{"formula": "monoclinic hafnium dioxide", "case": "barium-tungsten pair (BaHf–WHf), charge +1, spin 1/2, about C1 symmetry, nucleus: Hf with 7 O at 1.97 to 2.62 Å, 2.25 Å from the atom with the most spin", "xc": "DD-PBE0 on HSE06 geometries", "remark": "a lower, rearranged state exists; the isotropic part lacks core polarization", "isotropic component of the ¹⁷⁷Hf hyperfine tensor [MHz]": -22.6, "dipolar ¹⁷⁷Hf hyperfine coupling constant T (A∥ = a_iso + 2T) [MHz]": 0.51}